- first intermediate in the aqueous cleavage of the Si-P bond of SiF3-PH2 (a cluster model of phosphorus-doped silicon) by F⁻, 3 further explicit waters, etchant at 1 mol/L, associative path; at this point: adduct: B3LYP-D4/C-PCM distance between the central Si and the leaving P 2.261 Å